Computed values

With r2SCAN, we obtain for an O atom (bonded to 2 In and 1 Ga; 2.52 Å from the defect) at interstitial H (charge -1; as H on metal; nearest metals Ga at 1.7 Å, Ga at 2.2 Å, In at 2.3 Å, In at 2.9 Å and Ga at 3.1 Å) in amorphous indium gallium oxide with an atomic In:Ga ratio of 1:1 (remark: such values missed their lab check; a learned potential made the glass; usually not the lowest form at this charge; includes a lasting rearrangement of the glass) a C_Q (e²qQ/h) of ¹⁷O of 3.62 MHz and an EFG asymmetry parameter η of 0.14. Calculations on an O atom (bonded to 2 In and 1 Ga; to 3 In and 1 Ga without the defect; 3.45 Å from the defect) at interstitial H (charge -1; as a hydroxyl; nearest metals Zn at 2.4 Å, Ga at 2.4 Å, Ga at 2.8 Å, Ga at 3.4 Å and Ga at 3.6 Å) in amorphous InGaZnO4 quenched at 270 K/ps with LAK on r2SCAN geometries (remark: such values missed their lab check; a learned potential made the glass; metals trap two of the electrons, and in HSE06 such forms are almost never as stable as charge +1; includes a lasting rearrangement of the glass) yield a C_Q (e²qQ/h) of ¹⁷O of 4.13 MHz. Calculations on an O atom (bonded to 3 In and 1 Zn; 3.05 Å from the defect) at interstitial H (charge +1; as a hydroxyl; nearest metals Zn at 2.5 Å, In at 2.6 Å, In at 2.7 Å, In at 2.9 Å and In at 3.2 Å) in a-In–Ga–Zn–O with cation ratio In:Ga:Zn = 2:1:1 with HSE06 on r2SCAN geometries (remark: such values missed their lab check; a learned potential made the glass) yield a C_Q (e²qQ/h) of ¹⁷O of -2.45 MHz. With r2SCAN, we obtain for an O atom (bonded to 2 In, 1 Ga and 1 Zn; 2.96 Å from the defect) at an O vacancy holding two H (charge +2; as one H on metal and a hydroxyl; the missing O was bonded to 4 In; nearest metals In at 2.0 Å, In at 2.2 Å, In at 2.3 Å, In at 2.5 Å and Ga at 3.5 Å) in a-In–Ga–Zn–O with cation ratio In:Ga:Zn = 3:1:2 (remark: such values missed their lab check; a learned potential made the glass; includes a lasting rearrangement of the glass) a C_Q (e²qQ/h) of ¹⁷O of 2.77 MHz and an EFG asymmetry parameter η of 0.35. Calculations on an O atom (bonded to 2 In and 2 Zn at 2.01 to 2.17 Å) in amorphous In-Ga-Zn oxide (In:Ga:Zn = 4:2:3) (defect-free, quenched sample 5) with r2SCAN with semicore states (remark: such values missed their lab check; a learned potential made the glass) yield a C_Q (e²qQ/h) of ¹⁷O of 3.22 MHz.